First-principles data

We ran r²SCAN on C on Si's site near the interface of SiO2 on the polar faces of 4H-SiC (1.3 Å into the amorphous SiO2 from interface 2, the C face, (000-1), of 4H-SiC against SiO2, at a site bonded to 4 O) (remark: one site in one model; includes a wider rearrangement of the stack; involves a charge that breaks a bond of the interface's own; the same calculation in HSE06 missed its lab check) and found that its E$_{t}$ − E$_{v}$ (0/-2), 4H-SiC is 1.96 eV.